Pt3Ga/SiGe(110)
functional: r2SCAN meta-GGA
interfacial energy: -0.80 J/m^2

WC/β-Ga2O3(001)
functional: r2SCAN meta-GGA
interfacial energy: 2.85 J/m^2

Zr3Si2 on Si(111), with segregated Zn
functional: r2SCAN meta-GGA
interfacial energy: 0.74 J/m^2

YGa/ZnO(10-10)
functional: r2SCAN meta-GGA
interfacial energy: -1.44 J/m^2

Hf2Ga on Ge(110)
functional: r2SCAN meta-GGA
interfacial energy: 0.31 J/m^2

Ta/O-terminated diamond(001)
functional: r2SCAN meta-GGA
interfacial energy: -4.35 J/m^2

WB on diamond(111)
functional: r2SCAN meta-GGA
interfacial energy: 3.79 J/m^2

RhSi on Si(111), with segregated Ga
functional: r2SCAN meta-GGA
interfacial energy: 0.88 J/m^2

IrGe/ZnO(0001)
functional: r2SCAN meta-GGA
interfacial energy: 1.35 J/m^2

ZrN on InGaP2(001)
functional: r2SCAN meta-GGA
interfacial energy: 1.18 J/m^2

YGa2/InGaP2(110)
functional: r2SCAN meta-GGA
interfacial energy: 0.23 J/m^2

Tb on 4H-SiC(000-1)
functional: r2SCAN meta-GGA
interfacial energy: 0.73 J/m^2

Ni2Si/GaSb(001)
functional: r2SCAN meta-GGA
interfacial energy: 1.18 J/m^2

Ti/AlGaSb2(110)
functional: r2SCAN meta-GGA
interfacial energy: -0.20 J/m^2

TiC/InGaP2(110)
functional: r2SCAN meta-GGA
interfacial energy: 0.54 J/m^2

PtSi on Si(110)
functional: r2SCAN meta-GGA
interfacial energy: 0.78 J/m^2